Task: estimate the revTPSS result for the Ag-Ga-Al compound AgGaAl4 [No. 166].
Answer: total magnetic moment per atom 0.0 μ_B/atom

Q: What does r²SCAN give for B2HfO5 [No. 4]?
A: The crystal density is 6.47 g/cm^3 and the E_coh is 7.11 eV/atom.

Task: estimate the PBE0 result for lutetium beryllium fluoride (LuBeF5) [No. 62].
Answer: ε∞ 2.06, min ω_opt(Γ) 45 cm-1 and maximum phonon frequency ω_max at Γ (with NAC) 948 cm-1

Task: estimate the r²SCAN result for the (201) surface plane of rubidium zinc antimonide (RbZn2Sb2) [No. 62].
Answer: surface energy γ 0.4 J m-2

Q: What does r2SCANh give for lithium tungsten oxide (Li2WO4) [No. 5]?
A: The ε∞ is 3.62, the min ω_opt(Γ) is 57 cm-1 and the maximum phonon frequency ω_max at Γ (with NAC) is 949 cm-1.

Task: estimate the strained cells' levels (r2SCAN, without spin-orbit coupling) result for BaSe2 [C2/c] (temperature: 600, bands: hse06, carriers: electrons, doping: 19).
Answer: deformation potential Ξ of the conduction band 2.3 eV

Task: estimate the PBEsol, with the gap widened to HSE06's result for ordered Mg0.75Hg0.25S [No. 215].
Answer: ion-clamped dielectric constant (Eg increased to the HSE06 value) 4.5 and static dielectric constant ε0 with a scissor correction to the HSE06 gap 8.3

Q: What does r²SCAN give for B2N4ScY [No. 166]?
A: The total magnetic moment per atom is 0.0 μ_B/atom.

Task: estimate the r2SCAN, from the optical spectrum result for aluminum lead telluride (Al5Pb2Te2) [No. 83].
Answer: Drude plasma energy ħω_p 4.51 eV

Task: estimate the r2SCAN+D4 result for Sb4Te3 [R-3m].
Answer: hyperbolic window width ΔE 0.00 eV, C*ab 3, L* 87, CIE a* 1, yellowness (b*) -3 and solar absorptance αs (flat surface) 33 %

Q: What does HSE give for AgTaO3 [R-3c] (wavelength: 193)?
A: The real part of the complex refractive index at 193 nm from HSE06 bands is 2.36 and the Δn at 193 nm (HSE06 bands) is 0.070.

Q: What does a learned potential, Reuss's bound at 300 K, on a structure that the potential relaxed and DFT didn't give for the Sc-Co-Cu compound Sc2CoCu [No. 225]?
A: The Reuss-averaged bulk modulus BR at 300 K (ML potential) is 100.4 GPa.

Q: What does harmonic phonons (r2SCAN+U, with PBEsol+U's Born charges) give for CuCmO2 [No. 166]?
A: The maximum phonon frequency (r2SCAN+U) is 711 cm-1.

Task: estimate the r2SCAN+rVV10 result for As2S3 [No. 62].
Answer: bulk modulus B 27 GPa
Experiment gives As2S3 (amorphous) a bulk modulus of 13 GPa.

Q: What does linear response in r2SCAN give for zirconium boride (ZrB12) [No. 225] (spin-orbit: if heavy)?
A: The λ is 0.70.

Q: What does r2SCAN+U give for copper rhodium oxide (CuRhO2) [No. 194]?
A: The bulk modulus B is 180 GPa.

Q: What does HSE give for CuGeAsS [R3m]?
A: The total magnetic moment per atom is 0.0 μ_B/atom.

Q: What does AMSET (on r2SCAN's bands) give for BKO2 [No. 167] (wavelength: 200, thickness: 1200, diameter: 40, bias: 3, gap: HSE06, bands: semilocal)?
A: The photodiode electron mobility μn is 12.0 cm2/V·s and the μh (photodiode) is 0.8 cm2/V·s.

Task: estimate the r2SCAN, from the Fermi surface result for anti-ThCr2Si2-type BiLa2O2.
Answer: mean free-carrier plasma frequency ωpl 4.14 eV

Task: estimate the r2SCAN, intrinsic part, bands filled at 300 K result for tantalum cobalt germanide (Ta4CoGe) [No. 124].
Answer: collinear spin Hall conductivity from r2SCAN with spins parallel to the spin current 273 ħ/e S/cm and spin Hall conductivity (r2SCAN) -782 ħ/e S/cm

Q: What does r2SCAN+rVV10 give for the PrRb2SbSe4 (11-3) surface [No. 11]?
A: The surface energy γ is 0.3 J m-2.

Task: estimate the r2SCANh result for strontium lanthanum nickel oxide (SrLaNiO4) [No. 107].
Answer: volume 13 Å3/atom

Task: estimate the HSEsol result for tin oxide (Sn2O3) [No. 148].
Answer: total magnetic moment per atom 0.0 μ_B/atom

Task: estimate the r²SCAN result for the Sc4SiTe3 (10-1) surface [No. 13].
Answer: WF 3.5 eV